Calculated properties

PBEsol run on polar orthorhombic (Pca21) Hf0.5Zr0.5O2 with Ga on 6.25% of the cation sites and compensating vacancies on 1.56% of the O sites, clamped to the polar phase's (111) plane at +1% biaxial strain, in its own lowest orientation, one quasi-random Hf15Zr15Ga2O63 cell (remark: not checked against measurements) finished: energy relative to the polar Pca21 film = 0.0 meV per formula unit
r2SCAN+rVV10 run on antipolar orthorhombic Pbca HfO2 with a calcium cation fraction of 3.12% and a compensating oxygen-vacancy concentration of 1.56% of O sites, clamped to the polar phase's (111) plane at -3% biaxial strain, in its own lowest orientation, one quasi-random Hf31CaO63 cell (remark: not checked against measurements) finished: energy relative to the polar Pca21 film = -29.0 meV per formula unit